First-principles data

When Se<sub>S</sub> in Cu<sub>2</sub>HgSnSe<sub>3</sub>S in #8 (in the growth that favours it most) is calculated with r2SCAN with HSE06 band edges (remark: Its formation energy is below zero at every Fermi level, so either the crystal takes up this defect in bulk, or a competing phase that would limit it isn't listed), the formation energy (charge 0, Fermi level at VBM) is -0.11 eV.